r2SCAN with HSE06 band edges predicts that Y3Si5 on Si(001), with segregated Be (remark: this method failed its lab check) has an n-type Schottky barrier of 0.34 eV and a p-type Schottky barrier of 0.78 eV.
r2SCAN+rVV10 with HSE06 band edges predicts that Fm-3m DyH2(110) on R3m GeTe(11-20) (remark: this method failed a lab check: a barrier's change between two metals on one substrate; 4f levels left out) has an n-type Schottky barrier of 0.31 eV.
r2SCAN with HSE06 band edges gives a film of Sc on InAlAs<sub>2</sub>(001) (remark: this method failed a lab check: a barrier's change between two contacts on one III–V crystal; this method failed a lab check: a barrier's change between two nitrides or other such compounds on Si or Ge) an n-type Schottky barrier of 0.43 eV and a p-type Schottky barrier of 0.93 eV.
r2SCAN+rVV10 with HSE06 band edges predicts that Ag(111) on BaWO4(001) (scheelite structure) has an n-type Schottky barrier of 2.13 eV.
r2SCAN with HSE06 band edges predicts that a film of ZrPt<sub>3</sub> on AlSb(110) (remark: this method failed its lab check) has an n-type Schottky barrier of 0.99 eV and a p-type Schottky barrier of 0.58 eV.
r2SCAN+rVV10 with HSE06 band edges gives the CsCl-type PrMg(110)/rhombohedral LaAlO<sub>3</sub>(10-14) interface (remark: this method failed a lab check: a barrier's change between two metals on one substrate; 4f levels left out) an n-type Schottky barrier of 0.80 eV and a p-type Schottky barrier of 4.45 eV.
r2SCAN with HSE06 band edges gives a film of Y<sub>3</sub>Si<sub>5</sub> on CdZnTe<sub>2</sub>(001) (remark: this method failed a lab check: a barrier's change between two contacts on one III–V crystal; this method failed a lab check: a barrier's change between two nitrides or other such compounds on Si or Ge) an n-type Schottky barrier of 0.20 eV and a p-type Schottky barrier of 1.27 eV.
r2SCAN with HSE06 band edges gives a film of C<sub>49</sub>-TiSi<sub>2</sub> on Si(111), with Er segregation (remark: this method failed its lab check; 4f levels left out) an n-type Schottky barrier of 0.33 eV and a p-type Schottky barrier of 0.79 eV.